formula, system, method, remark, result
a-HfO2 with an OH site density of 6.7 sites/nm², "reaction O-H* + Hf(NMe2)4 → O-Hf(NMe2)3* + HNMe2 (Hf(NMe2)4 = tetrakis(dimethylamido)hafnium) at a full inhibitor layer of 1-hexyne (bound by BuCCH + OH* → C6H9* + H2O; 5.0 per nm²), less one molecule per cell,, surface cell area 1.19 nm²", optB88-vdW//r2SCAN+rVV10, "not checked against measurements; a surface atom is drawn up, over an unknown barrier; an unconfirmed saddle; one patch of a glass that a learned potential made", "transition-state energy (relative to the separated reactants) 0.49 eV; activation barrier (from the adsorbed state) 1.63 eV; shift of the transition-state energy by the inhibitor (inhibited less uninhibited surface, each at its best site) 2.51 eV"
bare Ru(0001), "reaction HfCl4 → HfCl3* + Cl* at a full inhibitor layer of CF3COOH (bound by CF3COOH → C2O2F3* + ½ H2; 6.3 per nm²), less one molecule per cell,, 1.57 nm² cell, gas at 10 Pa", transition-state theory on optB88-vdW//r2SCAN+rVV10, "not checked against measurements; from a constrained structure, not a true saddle; includes a rearrangement of the surface; the inhibitors move aside, over an unknown barrier; the top may be a constrained point on the way into the layer; with estimated vibrations", log10 of the reverse rate constant in s⁻¹ (250 °C) -1.6
clean TiN(100) surface, "reaction Ru(acac)2(CO)2 → C12H13O6Ru* + H* (by C-H scission, with the H going to the surface's N; Ru(acac)2(CO)2 = bis(acetylacetonato)dicarbonylruthenium) at a full inhibitor layer of butanethiol (bound by BuSH → C4H9S* + ½ H2; 5.6 per nm²), less one molecule per cell,, 10 Pa gas pressure, 1.78 nm² cell", transition-state theory on optB88-vdW//r2SCAN+rVV10, "not checked against measurements; from a constrained structure, not a true saddle; its electronic state is in doubt; the final products' energy is unknown; the reference layer relaxed to a lower form; with estimated vibrations", "log10 of the net rate per site in s⁻¹, ignoring competing reactions (150 °C) -52.2; log10 of the net rate per site in s⁻¹, ignoring competing reactions (250 °C) -43.2; log10 of the net rate per site in s⁻¹, ignoring competing reactions (350 °C) -37.1"
OCH3-covered SiO2(101) in the α-cristobalite phase with an areal density of 4.9 OCH3/nm², "MoOCl4 adsorbed, surface cell area 1.63 nm²", HSE06-D3(BJ)//r2SCAN+rVV10, not checked against measurements, molecular adsorption energy (negative if bound) -0.75 eV
W(110) (clean surface), "reaction MoCl5 → MoCl4* + Cl* at a full inhibitor layer of phenol (bound by phenol → C6H5O* + ½ H2; 2.7 per nm²), less one molecule per cell,, 10 Pa gas pressure, 1.48 nm² cell", transition-state theory on rev-vdW-DF2//r2SCAN+rVV10, not checked against measurements; with estimated vibrations, "log10 of the net rate per site in s⁻¹, ignoring competing reactions (250 °C) 4.1; log10 of the net rate per site in s⁻¹, ignoring competing reactions (400 °C) 4.1; log10 of the net rate per site in s⁻¹, ignoring competing reactions (550 °C) 4.0"